Compound & Symmetry & Case & Functional & Specific surface energy [J m⁻²] \\
\hline
S & R-3 & (10-11) face & r2SCAN+rVV10 & 0.15 \\